Computed values

Calculations on ILi6O5P (F-43m, #216) with SevenNet-0+D3(BJ) (machine-learned potential) yield a compression modulus of 62 GPa.
With r²SCAN, we obtain for BaMg2Au (Cmcm) a compression modulus of 32 GPa.
With GGA-PBEsol, we obtain for In3PSb2 (I-4m2, #119) a compression modulus of 49 GPa.
With GGA-PBEsol, we obtain for Y3PdAl3Ge2 (P-62m) a compression modulus of 96 GPa.
Calculations on O6Pd3Zn (Cmmm, #65) with GGA-PBEsol yield a compression modulus of 201 GPa.
Calculations on Ca3Lu2Rh6Y (Cmmm, #65) with GGA-PBEsol yield a compression modulus of 96 GPa.
Calculations on BaLa2O2 (I4/mmm) with MACE-MPA-0 (machine-learned potential) yield a compression modulus of 34 GPa.
With GGA-PBEsol, we obtain for Ca2MgTe3 (P-3m1, #164) a compression modulus of 43 GPa.
Calculations on Mo2V (C2/m, #12) with GGA-PBEsol yield a compression modulus of 255 GPa.
Calculations on PbSc3 (P6_3/mmc, #194) with PET-OMat-S (machine-learned potential) yield a compression modulus of 57 GPa.
With MACE-MPA-0 (machine-learned potential), we obtain for Au2GaSb (R3m, #160) a compression modulus of 70 GPa.
Calculations on CsAgC2 (P4/mmm) with rev-vdW-DF2 yield a compression modulus of 26 GPa.
Calculations on Pd4TaV5 (Cmmm, #65) with GGA-PBEsol (remark: doubtful: it relaxed to a cell whose proportions differ from the given one's by over 8%) yield a compression modulus of 203 GPa.
Calculations on half-Heusler CoGeV with PET-OMAD-S (machine-learned potential) yield a compression modulus of 177 GPa.
Calculations on AuIn2 (Fm-3m) with GGA-PBEsol yield a compression modulus of 69 GPa.
Calculations on BaFPt (R-3m, #166) with PET-MAD-S 1.6 (machine-learned potential) yield a compression modulus of 85 GPa.
Calculations on MgPt2Si2Y (P-3m1, #164) with GGA-PBEsol yield a compression modulus of 134 GPa.
Calculations on PdTiZr (Cmcm, #63) with PET-OMat-S (machine-learned potential) yield a compression modulus of 122 GPa.
Calculations on GeLi2S3SeSn (Cm, #8) with SevenNet-l3i5 (machine-learned potential) yield a compression modulus of 24 GPa.
With GGA-PBEsol, we obtain for Al2In2BiAsSb2 (Fmm2) a compression modulus of 49 GPa.
With GGA-PBEsol, we obtain for Ba2Bi2Sr (P-3m1, #164) a compression modulus of 27 GPa.
With GGA-PBEsol, we obtain for AlCoPtTa (P4mm, #99) a compression modulus of 230 GPa.
With PET-OMAD-S (machine-learned potential), we obtain for CdHgTe5Zn3 (R3m, #160) a compression modulus of 44 GPa.
With MACE-MPA-0 (machine-learned potential), we obtain for TaVW2 (Imm2, #44) a compression modulus of 289 GPa.
With GGA-PBEsol, we obtain for inverse perovskite InNTi3 a compression modulus of 167 GPa.
With MACE-MPA-0+D3(BJ) (machine-learned potential), we obtain for Ga5InSb6 (P3m1, #156) a compression modulus of 53 GPa.
With PET-OMAD-S (machine-learned potential), we obtain for Hg5S2Se3 (R3m, #160) a compression modulus of 53 GPa.
With HSE, we obtain for HfPdZn2 (F-43m, #216) a compression modulus of 131 GPa.
With PET-OMat-S (machine-learned potential), we obtain for Fe2TiZr (P4/mmm, #123) a compression modulus of 161 GPa.
Calculations on AlAuTa (I4mm, #107) with GGA-PBEsol yield a compression modulus of 177 GPa.
Calculations on Lu3InC6N12 (R3) with GGA-PBEsol yield a compression modulus of 83 GPa.
With GGA-PBEsol, we obtain for AsCa4Cu4Sb3 (I4mm, #107) a compression modulus of 60 GPa.